DFT results

LiCeZnAs2 (P3m1, No. 156) by r2SCAN => electron DOS effective mass 1.6 m₀, NC (300 K) 5.2e+19 per cm³, spacing of the two lowest conduction bands in the spin channel of the CBM 0.00 eV, hole density-of-states effective mass 22 m₀, Nv at 300 K 2.7e+21 per cm³, separation of the two highest valence bands in the VBM spin channel 0.00 eV